First-principles data

crystal & symmetry & theory & theoretical electronic band gap of a single layer [eV] \\
\hline
Bi3LaO4Br4 & Amm2 & HSE06 & 3.51 \\